Relaxed structures from a DFT study of Si on C's site at the 90° Shockley partial in C (Fd-3m)

They can include metastable forms and reference structures, such as a clean host or a free molecule. Learned potentials proposed many of the starting structures, and made any amorphous part.

The defect in the dipole's cell (C575Si), relaxed in r2SCAN:
576
Lattice="12.3639 -12.4029 0.0097 13.8274 12.4029 -0.0127 0 0 10.0687" pbc="T T T"
C 12.926 -10.568 0.016
C 14.337 -10.036 0.017
C 9.917 -8.522 0.015
C 14.277 -8.492 0.012
C 11.365 -7.991 0.013
C 15.701 -7.961 0.009
C 6.922 -6.456 0.013
C 11.341 -6.438 0.01
C 15.688 -6.435 0.007
C 8.396 -5.923 0.004
C 12.799 -5.924 0.009
C 12.819 -4.38 0.008
C 17.147 -4.412 0.007
C 14.285 -3.874 0.006
C 18.594 -3.928 0.019
C 5.4 -3.841 0.005
C 9.897 -3.841 0.006
C 18.632 -2.401 0.029
C 22.829 -2.427 0.003
C 9.96 -2.287 0.008
C 14.353 -2.331 0.005
C 2.359 -1.811 0.016
C 11.476 -1.79 0.007
C 2.195 -0.245 0.033
C 11.627 -0.245 0.017
C 0.707 0.265 0.016
C 4.979 0.319 0.046
C 13.111 0.258 0.004
C 13.245 1.805 0.009
C 22.408 1.763 0.019
C 4.833 1.893 0.007
C 8.996 1.929 0.018
C 14.727 2.311 0.007
C 23.828 2.329 0.013
C 10.429 2.376 0.007
C 19.273 3.826 0.018
C 10.485 3.901 0.005
C 14.811 3.859 0.004
C 11.932 4.395 0.003
C 16.298 4.366 0.003
C 20.761 4.356 0.008
C 7.638 5.946 -0.002
C 11.955 5.926 0.003
C 16.315 5.927 0.003
C 9.08 6.434 0.011
C 13.4 6.44 0.001
C 17.783 6.462 0.01
C 9.077 7.942 0.025
C 13.383 7.982 -0.001
C 17.764 8.02 0.003
C 10.503 8.459 -0.001
C 14.82 8.507 -0.001
C 14.756 10.054 -0.001
C 11.858 10.539 -0.008
C 20.078 -1.947 0.123
C 19.278 2.223 0.065
C 8.774 0.447 0.174
C 20.414 -0.477 0.426
C 7.272 0.459 0.843
C 21.905 -0.454 1.098
C 6.945 1.945 1.139
C 7.662 -3.811 1.234
C 7.674 -2.23 1.204
C 9.263 -1.739 1.25
C 18.098 -0.324 1.23
C 15.293 0.239 1.24
C 8.325 2.475 1.248
C 5.481 4.458 1.231
C 10.762 -10.587 1.273
C 12.182 -10.051 1.275
C 12.111 -8.504 1.271
C 16.425 -8.469 1.261
C 9.152 -8.024 1.271
C 13.546 -7.981 1.27
C 9.131 -6.447 1.266
C 13.526 -6.439 1.268
C 17.842 -6.44 1.255
C 19.285 -5.958 1.266
C 6.18 -5.934 1.27
C 10.604 -5.924 1.268
C 14.971 -5.925 1.266
C 19.292 -4.46 1.277
C 10.619 -4.364 1.267
C 14.992 -4.391 1.265
C 6.17 -4.343 1.26
C 20.724 -3.975 1.316
C 12.103 -3.86 1.267
C 16.444 -3.895 1.264
C 16.504 -2.358 1.261
C 3.128 -2.317 1.276
C 12.171 -2.314 1.268
C 22.121 -1.952 1.265
C 17.955 -1.884 1.269
C 4.588 -1.758 1.284
C 13.661 -1.809 1.263
C 13.796 -0.265 1.256
C 4.435 -0.197 1.343
C 9.514 -0.189 1.312
C 24.745 0.243 1.25
C 2.891 0.294 1.304
C 10.971 0.282 1.283
C 11.098 1.831 1.27
C 15.442 1.782 1.254
C 2.713 1.856 1.269
C 21.552 2.222 1.274
C 12.56 2.328 1.267
C 16.974 2.275 1.255
C 4.101 2.404 1.259
C 17.031 3.835 1.258
C 21.499 3.821 1.263
C 12.634 3.871 1.263
C 8.346 3.96 1.258
C 18.53 4.343 1.274
C 9.784 4.424 1.263
C 14.1 4.38 1.261
C 9.8 5.934 1.268
C 14.124 5.925 1.261
C 18.532 5.931 1.265
C 11.237 6.438 1.263
C 15.584 6.443 1.26
C 11.225 7.963 1.262
C 15.564 7.997 1.259
C 12.649 8.491 1.258
C 17.018 8.535 1.26
C 12.592 10.032 1.253
C 14.003 10.567 1.255
C 13.856 12.137 1.256
C 20.722 -2.483 1.355
C 19.902 1.694 1.351
C 19.553 0.149 1.47
C 7.369 -0.157 2.317
C 22.497 0.195 2.444
C 6.205 2.471 2.435
C 12.931 -10.567 2.532
C 14.339 -10.034 2.535
C 9.91 -8.527 2.527
C 14.278 -8.493 2.529
C 11.363 -7.994 2.527
C 15.701 -7.968 2.525
C 6.919 -6.461 2.527
C 11.34 -6.441 2.526
C 15.687 -6.442 2.523
C 8.393 -5.922 2.521
C 12.799 -5.925 2.526
C 17.124 -5.94 2.518
C 12.82 -4.381 2.524
C 17.137 -4.43 2.523
C 8.396 -4.337 2.511
C 18.576 -3.965 2.527
C 14.285 -3.874 2.523
C 5.432 -3.814 2.523
C 9.892 -3.835 2.525
C 18.595 -2.481 2.537
C 22.828 -2.41 2.529
C 9.943 -2.277 2.53
C 14.353 -2.332 2.52
C 5.39 -2.217 2.515
C 2.35 -1.813 2.529
C 11.471 -1.786 2.531
C 15.818 -1.836 2.516
C 7.02 -1.696 2.451
C 15.944 -0.287 2.501
C 24.04 -0.295 2.483
C 2.189 -0.244 2.539
C 11.621 -0.243 2.545
C 17.404 0.185 2.472
C 0.713 0.265 2.522
C 13.117 0.26 2.529
C 17.655 1.736 2.534
C 13.253 1.805 2.522
C 22.347 1.761 2.502
C 4.808 1.943 2.526
C 8.964 1.879 2.517
C 14.745 2.311 2.517
C 23.807 2.321 2.511
C 10.412 2.353 2.524
C 19.264 3.816 2.549
C 10.476 3.89 2.522
C 14.817 3.859 2.517
C 6.202 3.966 2.472
C 11.928 4.388 2.521
C 16.304 4.365 2.518
C 20.758 4.35 2.524
C 7.632 4.453 2.509
C 11.952 5.922 2.52
C 16.321 5.927 2.517
C 7.639 5.952 2.52
C 9.082 6.433 2.531
C 13.398 6.438 2.518
C 17.795 6.454 2.519
C 9.08 7.936 2.546
C 13.381 7.98 2.516
C 17.777 8.031 2.515
C 10.502 8.464 2.526
C 14.818 8.505 2.516
C 14.752 10.052 2.514
C 11.852 10.544 2.509
C 19.978 -1.953 2.647
C 8.821 0.318 2.553
C 19.254 2.231 2.579
C 5.029 0.447 2.698
C 19.65 -0.467 2.938
C 6.519 0.454 3.376
C 18.145 -0.453 3.61
C 21.948 -0.321 3.737
C 6.848 1.933 3.671
C 10.75 -10.589 3.781
C 12.176 -10.053 3.787
C 12.108 -8.506 3.787
C 16.423 -8.464 3.788
C 9.161 -8.008 3.785
C 13.544 -7.983 3.787
C 9.138 -6.441 3.781
C 13.524 -6.441 3.785
C 17.844 -6.44 3.774
C 19.285 -5.951 3.788
C 6.179 -5.935 3.784
C 10.607 -5.921 3.783
C 14.969 -5.929 3.783
C 10.621 -4.364 3.782
C 14.989 -4.398 3.782
C 19.292 -4.449 3.796
C 6.169 -4.346 3.778
C 20.727 -3.963 3.818
C 12.105 -3.86 3.782
C 16.436 -3.906 3.78
C 7.658 -3.812 3.769
C 16.49 -2.381 3.778
C 3.118 -2.326 3.78
C 12.175 -2.315 3.783
C 7.666 -2.228 3.751
C 17.924 -1.935 3.767
C 22.093 -1.898 3.779
C 4.556 -1.759 3.779
C 13.664 -1.809 3.779
C 9.224 -1.739 3.809
C 13.8 -0.264 3.781
C 4.286 -0.19 3.841
C 15.287 0.24 3.766
C 24.736 0.245 3.754
C 2.841 0.288 3.807
C 10.922 0.288 3.817
C 20.128 1.726 3.822
C 11.089 1.831 3.787
C 15.437 1.786 3.776
C 2.709 1.86 3.787
C 12.559 2.326 3.779
C 16.96 2.285 3.775
C 21.592 2.292 3.781
C 4.101 2.42 3.787
C 8.29 2.394 3.759
C 17.026 3.842 3.779
C 8.328 3.923 3.767
C 12.633 3.87 3.778
C 21.529 3.851 3.778
C 9.775 4.406 3.779
C 14.101 4.378 3.776
C 18.525 4.354 3.789
C 5.484 4.455 3.752
C 9.794 5.925 3.785
C 14.124 5.924 3.775
C 18.53 5.934 3.779
C 11.235 6.431 3.779
C 15.583 6.441 3.775
C 11.225 7.957 3.778
C 15.563 7.994 3.773
C 12.649 8.49 3.774
C 17.014 8.529 3.772
C 12.592 10.034 3.77
C 14.005 10.568 3.77
C 13.859 12.137 3.761
C 20.719 -2.46 3.85
C 9.369 -0.194 3.857
C 20.498 0.171 3.977
C 6.427 -0.176 4.83
C 9.914 -8.521 5.044
C 14.277 -8.492 5.047
C 11.364 -7.991 5.046
C 15.701 -7.961 5.043
C 6.921 -6.456 5.044
C 11.341 -6.439 5.043
C 15.688 -6.435 5.042
C 8.396 -5.923 5.037
C 12.799 -5.924 5.043
C 17.129 -5.93 5.036
C 12.819 -4.38 5.042
C 17.147 -4.412 5.041
C 8.401 -4.345 5.027
C 14.285 -3.874 5.04
C 5.401 -3.842 5.036
C 9.897 -3.841 5.039
C 22.826 -2.423 5.034
C 5.342 -2.288 5.027
C 9.96 -2.287 5.042
C 14.353 -2.331 5.038
C 2.359 -1.812 5.05
C 11.476 -1.79 5.04
C 15.825 -1.837 5.03
C 6.796 -1.721 4.962
C 15.989 -0.295 4.999
C 24.088 -0.29 5.013
C 11.627 -0.245 5.05
C 17.546 0.187 4.958
C 22.642 0.189 4.978
C 13.111 0.258 5.035
C 17.692 1.732 5.005
C 13.245 1.805 5.035
C 22.393 1.763 5.028
C 4.833 1.893 5.041
C 19.28 2.225 5.021
C 14.728 2.311 5.028
C 23.819 2.329 5.031
C 10.429 2.376 5.04
C 6.207 2.451 4.968
C 19.272 3.825 5.041
C 10.485 3.901 5.039
C 14.812 3.859 5.034
C 6.197 3.956 5.001
C 7.631 4.444 5.024
C 11.932 4.395 5.037
C 16.299 4.365 5.036
C 20.76 4.357 5.035
C 7.638 5.946 5.033
C 11.955 5.926 5.037
C 16.316 5.926 5.034
C 9.08 6.435 5.046
C 13.4 6.44 5.035
C 17.785 6.459 5.032
C 13.382 7.982 5.033
C 17.764 8.018 5.029
C 10.502 8.46 5.032
C 14.82 8.507 5.033
C 14.756 10.054 5.032
C 11.855 10.541 5.024
C 12.925 -10.568 5.05
C 14.336 -10.036 5.052
C 18.593 -3.929 5.052
C 18.632 -2.402 5.059
C 20.077 -1.948 5.144
C 2.194 -0.245 5.067
C 0.706 0.265 5.051
C 4.979 0.319 5.081
C 8.996 1.929 5.052
C 9.076 7.943 5.059
C 8.774 0.447 5.208
C 20.404 -0.477 5.431
C 7.272 0.459 5.877
C 21.897 -0.452 6.121
C 7.675 -2.229 6.237
C 20.021 1.668 6.217
C 6.945 1.945 6.173
C 10.753 -10.588 6.302
C 12.177 -10.052 6.307
C 12.108 -8.505 6.304
C 16.425 -8.469 6.296
C 9.15 -8.023 6.303
C 13.544 -7.981 6.304
C 9.132 -6.444 6.299
C 13.525 -6.44 6.302
C 17.842 -6.44 6.289
C 19.285 -5.957 6.3
C 6.182 -5.926 6.301
C 10.604 -5.924 6.302
C 14.97 -5.926 6.3
C 19.291 -4.458 6.311
C 10.619 -4.364 6.301
C 14.991 -4.393 6.299
C 6.17 -4.34 6.292
C 20.722 -3.971 6.349
C 12.103 -3.86 6.301
C 16.444 -3.896 6.297
C 7.664 -3.808 6.267
C 16.502 -2.361 6.294
C 3.128 -2.317 6.309
C 12.17 -2.314 6.301
C 17.955 -1.886 6.301
C 22.118 -1.947 6.295
C 4.588 -1.758 6.317
C 13.658 -1.811 6.296
C 9.264 -1.738 6.283
C 13.791 -0.266 6.287
C 18.091 -0.327 6.263
C 9.515 -0.189 6.346
C 15.283 0.234 6.269
C 24.739 0.244 6.282
C 2.89 0.294 6.339
C 10.972 0.282 6.317
C 11.099 1.831 6.303
C 15.423 1.783 6.273
C 2.713 1.856 6.303
C 21.564 2.21 6.273
C 12.561 2.328 6.298
C 16.932 2.265 6.275
C 4.1 2.404 6.294
C 8.326 2.475 6.283
C 17.024 3.839 6.294
C 21.498 3.828 6.29
C 12.634 3.871 6.296
C 8.346 3.96 6.293
C 9.784 4.425 6.297
C 14.1 4.38 6.294
C 18.524 4.382 6.296
C 5.481 4.459 6.265
C 9.8 5.935 6.302
C 14.124 5.925 6.293
C 18.525 5.949 6.284
C 11.237 6.439 6.296
C 15.584 6.444 6.293
C 11.224 7.965 6.296
C 15.564 7.997 6.292
C 12.648 8.492 6.292
C 17.018 8.533 6.292
C 12.59 10.032 6.286
C 14.001 10.567 6.289
C 13.853 12.137 6.289
C 20.72 -2.476 6.385
C 4.435 -0.197 6.378
C 19.561 0.14 6.481
C 7.37 -0.157 7.351
C 8.401 -4.331 7.546
C 5.39 -2.216 7.549
C 15.806 -1.846 7.55
C 7.021 -1.695 7.485
C 15.921 -0.311 7.533
C 24.037 -0.297 7.517
C 17.357 0.152 7.503
C 22.491 0.191 7.482
C 22.348 1.753 7.536
C 23.802 2.318 7.543
C 6.205 2.471 7.47
C 6.202 3.966 7.507
C 7.632 4.454 7.543
C 17.775 8.034 7.549
C 14.818 8.505 7.549
C 14.752 10.051 7.547
C 11.851 10.544 7.542
C 12.927 -10.568 7.565
C 14.337 -10.034 7.568
C 9.906 -8.528 7.561
C 14.277 -8.494 7.563
C 11.36 -7.996 7.561
C 15.701 -7.968 7.559
C 6.935 -6.439 7.562
C 11.339 -6.442 7.56
C 15.687 -6.442 7.558
C 8.399 -5.909 7.555
C 12.798 -5.927 7.56
C 17.123 -5.939 7.552
C 12.818 -4.383 7.559
C 17.137 -4.429 7.557
C 18.576 -3.964 7.562
C 14.282 -3.877 7.557
C 5.432 -3.813 7.558
C 9.893 -3.831 7.56
C 18.595 -2.479 7.572
C 22.827 -2.409 7.562
C 9.945 -2.275 7.564
C 14.347 -2.339 7.554
C 2.35 -1.814 7.563
C 11.471 -1.785 7.565
C 2.188 -0.245 7.572
C 11.621 -0.243 7.58
C 0.711 0.265 7.556
C 8.822 0.318 7.587
C 13.115 0.26 7.563
C 17.507 1.671 7.56
C 13.25 1.805 7.556
C 4.808 1.943 7.56
C 8.965 1.879 7.551
C 14.735 2.311 7.55
C 10.414 2.353 7.558
C 10.477 3.89 7.556
C 14.813 3.859 7.551
C 19.264 3.974 7.585
C 11.928 4.388 7.555
C 16.299 4.368 7.551
C 20.769 4.391 7.559
C 11.952 5.922 7.554
C 16.318 5.93 7.551
C 7.639 5.953 7.555
C 9.082 6.435 7.566
C 13.398 6.438 7.552
C 17.791 6.463 7.554
C 9.079 7.939 7.58
C 13.381 7.98 7.55
C 10.501 8.465 7.559
C 19.976 -1.948 7.684
C 5.029 0.447 7.732
Si 19.235 2.198 7.653
C 19.654 -0.46 7.993
C 6.52 0.455 8.41
C 18.134 -0.452 8.647
C 6.848 1.933 8.705
C 10.747 -10.591 8.818
C 12.174 -10.054 8.822
C 12.106 -8.506 8.821
C 16.423 -8.464 8.822
C 9.162 -8.008 8.823
C 13.543 -7.983 8.821
C 9.139 -6.439 8.816
C 13.524 -6.442 8.819
C 17.844 -6.439 8.809
C 19.285 -5.95 8.822
C 6.181 -5.926 8.823
C 10.607 -5.921 8.818
C 14.968 -5.929 8.817
C 10.622 -4.363 8.817
C 14.988 -4.399 8.817
C 19.292 -4.448 8.831
C 6.17 -4.342 8.815
C 12.105 -3.86 8.817
C 16.435 -3.906 8.815
C 7.659 -3.809 8.804
C 16.487 -2.383 8.814
C 3.118 -2.326 8.816
C 12.174 -2.315 8.819
C 7.667 -2.226 8.786
C 17.923 -1.935 8.804
C 22.097 -1.902 8.818
C 4.556 -1.759 8.813
C 13.661 -1.811 8.815
C 9.225 -1.738 8.843
C 13.796 -0.265 8.818
C 21.958 -0.334 8.787
C 15.277 0.235 8.804
C 24.735 0.244 8.789
C 2.841 0.288 8.841
C 11.09 1.831 8.822
C 15.413 1.787 8.825
C 2.708 1.86 8.821
C 12.56 2.327 8.816
C 16.91 2.275 8.82
C 4.1 2.42 8.821
C 8.29 2.394 8.793
C 17.015 3.847 8.812
C 8.329 3.923 8.802
C 12.633 3.87 8.813
C 21.53 3.853 8.821
C 9.775 4.407 8.813
C 14.099 4.379 8.812
C 18.517 4.402 8.837
C 5.484 4.455 8.786
C 9.794 5.925 8.819
C 14.123 5.924 8.811
C 18.52 5.957 8.831
C 11.235 6.432 8.813
C 15.583 6.442 8.81
C 11.225 7.957 8.812
C 15.562 7.994 8.808
C 12.649 8.49 8.808
C 17.014 8.529 8.808
C 12.592 10.034 8.804
C 14.005 10.568 8.805
C 13.859 12.137 8.795
C 20.727 -3.961 8.854
C 20.719 -2.457 8.89
C 4.286 -0.19 8.875
C 9.369 -0.193 8.892
C 10.923 0.289 8.852
C 21.628 2.282 8.855
C 20.241 1.649 9.017
C 20.524 0.141 9.068
C 6.427 -0.176 9.865
C 6.796 -1.721 9.997
C 15.988 -0.295 10.037
C 17.543 0.188 9.997
C 22.652 0.184 10.023
C 17.683 1.732 10.047
C 6.207 2.451 10.002
C 6.197 3.956 10.035
C 17.129 -5.93 10.07
C 8.402 -4.345 10.062
C 5.342 -2.288 10.063
C 15.825 -1.837 10.067
C 24.093 -0.292 10.052
C 7.631 4.444 10.058
